optB86b-vdW on r²SCAN geometries run on dipalladium silicide (space group P-62m), solute Co atoms, chemical potentials bounded by the elemental phases or spontaneous vacancy formation, competing compounds not considered (remark: not checked against measurements; this route is in doubt) finished: equilibrium activation energy of diffusion as an interstitial, from its most stable site (Pd-rich) = 2.23 eV, equilibrium activation energy of diffusion as an interstitial, from its most stable site (Si-rich) = 3.17 eV